First-principles data

crystal & symmetry & functional & heat of formation [eV per atom] \\
\hline
C$_9$H$_4$OF$_4$ & P1, no. 1 & r²SCAN+rVV10 & -0.38 \\